Calculated properties

With hybrid DFT (HSE06), we obtain for Bi4GeTe7 (P-3m1) a theoretical least direct gap of 1.01 eV. Experimentally, it has a band gap of 0.22 eV (0 K).

Calculations on PtIr$_{4}$CeSi$_{2}$ (Immm, #71) with DFT (r2SCAN) yield a net moment of 0.03 μB/atom.

With DFT (PBE), we obtain for Nb$_{3}$Ti$_{3}$Sb$_{2}$ (R32, #155) a net moment of 0.00 μB/atom.

With r2SCAN+U, we obtain for MoNiBa$_{2}$O$_{6}$ (P$\bar{3}$m1, #164) a density of 6.05 g/cm³ and an energy above competing phases of 130 meV/atom.

With r2SCAN+U, we obtain for FeZnCs$_{2}$O$_{4}$ (I$\bar{4}$, #82) a density of 5.21 g/cm³, an energy above competing phases of 54 meV/atom and a states at Fermi level of 0.06 per eV per atom.

With r2SCAN+D4, we obtain for VLaON$_{2}$ (Pc, #7) a density of 6.47 g/cm³.

Calculations on CuY$_{2}$NaSe$_{4}$ (R3m, #160) with DFT (r2SCAN) yield a density of 4.96 g/cm³, an energy above competing phases of 15 meV/atom and a cohesive energy of 4.62 eV/atom.

With DFT (r2SCAN), we obtain for NiAg$_{2}$O$_{2}$ (P$\bar{3}$1m, #162) an energy of formation of -0.64 eV/atom.

Calculations on Co$_{2}$La$_{8}$Si$_{5}$ (P1, #1) with DFT (r2SCAN) yield an energy of formation of -0.52 eV/atom.

With DFT (r2SCAN), we obtain for NbK$_{7}$SiSe$_{8}$ (P$\bar{4}$, #81) a net moment of 0.00 μB/atom.

Calculations on wurtzstannite ZnCu$_{2}$SiSe$_{4}$ with DFT (PBE) yield a density of 5.10 g/cm³, an energy above competing phases of 8 meV/atom and a cohesive energy of 3.30 eV/atom. In experiments on it, the density is 5.22 g/cm³ (orthorhombic, experimental density).

Calculations on AlPt$_{2}$Sc (P6$_{3}$/mmc, #194) with DFT (r2SCAN) yield a net moment of 0.00 μB/atom.